r2SCAN gives Pd5SbAs (#123) a 450 nm reflectance of 47 %, a 550 nm reflectance of 55 %, a 633 nm reflectance of 57 % and a 650 nm reflectance of 57 %. r2SCAN gives BaAu2In (#194) a 450 nm reflectance of 42 %, a 550 nm reflectance of 56 %, a 633 nm reflectance of 59 % and a 650 nm reflectance of 60 %. r2SCAN gives Cu5Si (#189) a 450 nm reflectance of 47 %, a 550 nm reflectance of 65 %, a 633 nm reflectance of 71 % and a 650 nm reflectance of 71 %. r2SCAN predicts that Cu8Al2Ge (C2/m) has a 450 nm reflectance of 58 %, a 550 nm reflectance of 60 %, a 633 nm reflectance of 69 % and a 650 nm reflectance of 70 %. r2SCAN gives La2GaAl (P4/mmm) a 450 nm reflectance of 64 %, a 550 nm reflectance of 61 %, a 633 nm reflectance of 58 % and a 650 nm reflectance of 60 %. r2SCAN gives Mg6In5Al (Immm) a 450 nm reflectance of 85 %, a 550 nm reflectance of 84 %, a 633 nm reflectance of 81 % and a 650 nm reflectance of 80 %. r2SCAN predicts that HfCu2Zn3 (#191) has a 450 nm reflectance of 44 %, a 550 nm reflectance of 55 %, a 633 nm reflectance of 60 % and a 650 nm reflectance of 61 %. r2SCAN+rVV10 predicts that La2NF2 (#164) has a 450 nm reflectance of 14 %, a 550 nm reflectance of 8 %, a 633 nm reflectance of 17 % and a 650 nm reflectance of 22 %. r2SCAN+rVV10 predicts that Hg2InCl (#63) has a 450 nm reflectance of 59 %, a 550 nm reflectance of 57 %, a 633 nm reflectance of 51 % and a 650 nm reflectance of 49 %. r2SCAN gives Ba2CuZn3 (#69) a 450 nm reflectance of 55 %, a 550 nm reflectance of 70 %, a 633 nm reflectance of 70 % and a 650 nm reflectance of 70 %. r2SCAN gives L12 TmAl3 a 450 nm reflectance of 64 %, a 550 nm reflectance of 62 %, a 633 nm reflectance of 60 % and a 650 nm reflectance of 60 %. r2SCAN gives YPd9Bi2 (#123) a 450 nm reflectance of 57 %, a 550 nm reflectance of 61 %, a 633 nm reflectance of 61 % and a 650 nm reflectance of 61 %. r2SCAN gives CaLa2Au2 (#127) a 450 nm reflectance of 49 %, a 550 nm reflectance of 62 %, a 633 nm reflectance of 61 % and a 650 nm reflectance of 62 %. r2SCAN predicts that Sc8CP3S3 (#166) has a 450 nm reflectance of 33 %, a 550 nm reflectance of 27 %, a 633 nm reflectance of 20 % and a 650 nm reflectance of 19 %. r2SCAN predicts that AcScZn2Al2 (#164) has a 450 nm reflectance of 52 %, a 550 nm reflectance of 51 %, a 633 nm reflectance of 51 % and a 650 nm reflectance of 51 %. r2SCAN gives Mg2Pd4Pt2B (I4/mmm) a 450 nm reflectance of 58 %, a 550 nm reflectance of 63 %, a 633 nm reflectance of 67 % and a 650 nm reflectance of 67 %. r2SCAN+U predicts that Cu2TaF8 (#164) has a 450 nm reflectance of 5 %, a 550 nm reflectance of 5 %, a 633 nm reflectance of 4 % and a 650 nm reflectance of 4 %. r2SCAN predicts that Hf2ZnGa (#38) has a 450 nm reflectance of 37 %, a 550 nm reflectance of 42 %, a 633 nm reflectance of 45 % and a 650 nm reflectance of 46 %. r2SCAN gives Pd3AuSb8 (R-3) a 450 nm reflectance of 64 %, a 550 nm reflectance of 63 %, a 633 nm reflectance of 63 % and a 650 nm reflectance of 62 %. r2SCAN gives HfTi5N6 (#12) a 450 nm reflectance of 21 %, a 550 nm reflectance of 74 %, a 633 nm reflectance of 87 % and a 650 nm reflectance of 88 %. r2SCAN+rVV10 gives Pt2BiTe (#164) a 450 nm reflectance of 55 %, a 550 nm reflectance of 64 %, a 633 nm reflectance of 65 % and a 650 nm reflectance of 66 %. r2SCAN gives LaFeAl3 (Pm-3m) a 450 nm reflectance of 46 %, a 550 nm reflectance of 48 %, a 633 nm reflectance of 46 % and a 650 nm reflectance of 46 %. r2SCAN+rVV10 predicts that GaSn2Sb (I-42d) has a 450 nm reflectance of 48 %, a 550 nm reflectance of 45 %, a 633 nm reflectance of 44 % and a 650 nm reflectance of 44 %. r2SCAN predicts that IrBe2 (Cmcm) has a 450 nm reflectance of 46 %, a 550 nm reflectance of 46 %, a 633 nm reflectance of 47 % and a 650 nm reflectance of 48 %. r2SCAN predicts that LaMgZnGa2 (I-4m2) has a 450 nm reflectance of 56 %, a 550 nm reflectance of 53 %, a 633 nm reflectance of 55 % and a 650 nm reflectance of 55 %. r2SCAN gives Y3Ru (Cmcm) a 450 nm reflectance of 53 %, a 550 nm reflectance of 51 %, a 633 nm reflectance of 53 % and a 650 nm reflectance of 53 %. r2SCAN gives YSc5Zn6 (#71) a 450 nm reflectance of 46 %, a 550 nm reflectance of 48 %, a 633 nm reflectance of 51 % and a 650 nm reflectance of 51 %. r2SCAN predicts that CaZrNi2As2 (P63/mmc) has a 450 nm reflectance of 37 %, a 550 nm reflectance of 41 %, a 633 nm reflectance of 44 % and a 650 nm reflectance of 46 %. r2SCAN predicts that Sc3Sb2S (#164) has a 450 nm reflectance of 39 %, a 550 nm reflectance of 42 %, a 633 nm reflectance of 44 % and a 650 nm reflectance of 45 %. r2SCAN gives ZrVSi (#129) a 450 nm reflectance of 55 %, a 550 nm reflectance of 56 %, a 633 nm reflectance of 56 % and a 650 nm reflectance of 57 %. r2SCAN gives YScPtZn (#216) a 450 nm reflectance of 24 %, a 550 nm reflectance of 38 %, a 633 nm reflectance of 54 % and a 650 nm reflectance of 56 %. r2SCAN gives LuTc2 (#194) a 450 nm reflectance of 60 %, a 550 nm reflectance of 63 %, a 633 nm reflectance of 67 % and a 650 nm reflectance of 68 %.